Simulation summary

Within LDA on r²SCAN+rVV10 geometries, a freestanding ZrO$_{2}$ membrane with (100) faces and 8 cation layers, derived from the antipolar orthorhombic Pbca polymorph (hkl relative to a 10.1 Å × 5.3 Å × 5.1 Å cell, unpassivated) (remark: not checked against measurements) is found to have a surface energy (mean of both faces) of 1.95 J/m², an energy relative to the bulk monoclinic (P21/c) phase of 433.8 meV per cation, an energy of the crystal that it was cut from relative to the bulk monoclinic (P21/c) phase of 26.4 meV per cation and a magnitude of the difference between its faces' vacuum levels of 0.00 eV.
a freestanding Hf$_{0.5}$Zr$_{0.5}$O$_{2}$ membrane with (100) faces and 8 cation layers, derived from the polar oIII polymorph (Pca2_1) (P ∥ c, alt. Hf/Zr planes, O swapped for 2 F on both sides, 2× per side per 26 Å²) was studied in PBEsol on r²SCAN+rVV10 geometries (remark: not checked against measurements), where its surface energy (mean of both faces, relative to the crystal and free HF and H2O at 0 K) equals -1.03 J/m², its energy relative to the bulk monoclinic (P21/c) phase and free HF and H2O at 0 K equals -148.9 meV per cation, its energy of the crystal that it was cut from relative to the bulk monoclinic (P21/c) phase equals 55.2 meV per cation, its energy change from the bare film (per O replaced by 2 F, taking up HF and giving off H2O, negative if favorable) equals -2.050 eV and its vacuum level at the polarization's positive face minus that at its negative face equals -0.16 eV.
Within LDA on r²SCAN+rVV10 geometries, a T-phase (P42/nmc) HfO$_{2}$ (110) film with 6 layers of metal ions and vacuum on both sides (indices based on a 3.6 × 3.6 × 5.2 Å unit cell, +3% in-plane biaxial strain, no adsorbates, symmetry imposed) (remark: not checked against measurements; keeps its phase only while its symmetry is held) is found to have a surface energy (mean of both faces, relative to the equally strained crystal) of 2.40 J/m², an energy relative to the bulk monoclinic (P21/c) phase without strain of 929.1 meV per cation and a magnitude of the difference between its faces' vacuum levels of 0.00 eV.